According to HSE06, Rb₂CsAsO₄ in No. 121 has a theoretical energy gap of 4.91 eV.

According to r2SCAN0, Hg₂BeMgTe₄ in No. 156 has a theoretical energy gap of 1.87 eV.